Calculated properties

When the reaction [C4H12NSi]* + Mo(CO)6 → [C4H12NSi]Mo(CO)5* + CO at a full inhibitor layer of bis(dimethylamino)dimethylsilane (bound by SiMe2(NMe2)2 + H* → SiC4H12N* + C2H7N; 2.1 per nm²), less one molecule per cell, on a-SiO2 with an OH site density of 4.1 sites/nm² (A = 1.45 nm² per cell) is calculated with r2SCAN+rVV10 (remark: an unconfirmed saddle; one patch of a glass that a learned potential made; the reference layer relaxed to a lower form; the slab has a lower form), the transition-state Mo–N distance (reacting atoms) is 3.09 Å and the transition-state Mo–C distance (reacting atoms) is 2.97 Å.
We ran r2SCAN+rVV10 on the reaction Mo(CO)6 → Mo(CO)5* + CO at a full inhibitor layer of butanoic acid (bound by nPrCOOH + NH2* → C4H7O2* + NH3; 4.3 per nm²) on amorphous Si3N4 with surface densities of 4.3 NH2 and 4.3 NH per nm² (A = 1.16 nm² per cell) (remark: one patch of a glass that a learned potential made; the slab has a lower form) and found that its transition-state Mo–N distance (reacting atoms) is 2.83 Å and its transition-state Mo–C distance (reacting atoms) is 3.17 Å.
We ran r2SCAN+rVV10 on the reaction Mo(NtBu)2(NMe2)2 → Mo(NtBu)2(NMe2)* + NMe2* (Mo(NtBu)2(NMe2)2 = bis(tert-butylimido)bis(dimethylamido)molybdenum) at a full inhibitor layer of trimethoxy(propyl)silane (bound by Si(nPr)(OMe)3 → SiC5H13O2* + CH2O* + ½ H2; 2.0 per nm²) on bare tungsten(110) (A = 1.48 nm² per cell) (remark: the inhibitors move aside, over an unknown barrier) and found that its transition-state Mo–N distance (reacting atoms) is 3.01 Å and its transition-state N–W distance (reacting atoms) is 2.98 Å.
When the reaction [C6H6N]* + Mo(MeCp)(CO)2(NO) → [C6H6N]Mo(MeCp)(CO)(NO)* + CO (Mo(MeCp)(CO)2(NO) = dicarbonyl(methylcyclopentadienyl)(nitrosyl)molybdenum) at a full inhibitor layer of aniline (bound by aniline + OH* → C6H6N* + H2O; 4.5 per nm²), less one molecule per cell, on a-Al2O3 with an OH site density of 7.2 sites/nm² (A = 1.11 nm² per cell) is calculated with r2SCAN+rVV10 (remark: an unconfirmed saddle; one patch of a glass that a learned potential made; the slab has a lower form), the transition-state Mo–N distance (reacting atoms) is 2.54 Å and the transition-state Mo–C distance (reacting atoms) is 2.36 Å.
When the reaction [C6H6N]* + MoCl5 → Cl* + [C6H6N]MoCl4 at a full inhibitor layer of aniline (bound by aniline + OH* → C6H6N* + H2O; 4.2 per nm²), less one molecule per cell, on a-HfO2 with an OH site density of 6.7 sites/nm² (A = 1.19 nm² per cell) is calculated with r2SCAN+rVV10 (remark: one patch of a glass that a learned potential made), the transition-state Mo–N distance (reacting atoms) is 2.97 Å, the transition-state Cl–Hf distance (reacting atoms) is 2.75 Å, the transition-state Mo–Cl distance (reacting atoms) is 2.50 Å and the transition-state N–Hf distance (reacting atoms) is 2.18 Å.
We ran r2SCAN+rVV10 on the reaction Mo(NtBu)2(NMe2)2 → Mo(NtBu)2(NMe2)* + NMe2* (Mo(NtBu)2(NMe2)2 = bis(tert-butylimido)bis(dimethylamido)molybdenum) at a full inhibitor layer of bis(dimethylamino)dimethylsilane (bound by SiMe2(NMe2)2 → SiC6H17N2* + ½ H2; 2.0 per nm²) on bare molybdenum(110) (A = 1.54 nm² per cell) (remark: an unconfirmed saddle; the inhibitors move aside, over an unknown barrier) and found that its d_short(Mo-N) of the reacting pairs at the TS is 3.42 Å and its reacting Mo-N distance at the transition state (longer of two) is 3.56 Å.